{"compound": "monoclinic ZrO2", "space_group": "P21/c, monoclinic", "system": "N on the O site complexed with C on the O site, q = +3, 3-fold coordinated O site, host O–Zr bond lengths 2.05–2.16 Å", "method": "DFT (r2SCAN)", "remark": "such values missed their lab check, which had only other elements", "initial-state chemical shift of the zirconium 3d binding energy for one atom 2.2 Å from the centre of the defect, referenced to the perfect lattice [eV]": 0.79, "initial-state chemical shift of the zirconium 3d binding energy for one atom 2.6 Å from the centre of the defect, referenced to the perfect lattice [eV]": 0.50, "initial-state chemical shift of the zirconium 3d binding energy for one atom 3.0 Å from the centre of the defect, referenced to the perfect lattice [eV]": 0.69, "initial-state chemical shift of the zirconium 3d binding energy for one atom 3.1 Å from the centre of the defect, referenced to the perfect lattice [eV]": 0.78, "initial-state chemical shift of the zirconium 3d binding energy for one atom 3.5 Å from the centre of the defect, referenced to the perfect lattice [eV]": 0.68}